Calculated properties

Task: estimate the SevenNet-l3i5+D3(BJ) (machine-learned potential) result for an atomically thin sheet of Bi2Se2Te (bilayer, parallel stacking, Se over Se).
Answer: binding energy of the two layers 0.216 J/m²